First-principles data

Compound; Functional; Energy relative to the R-3 structure [meV/atom]
LiNbO3-type zinc metatitanate; SOGGA; 26.98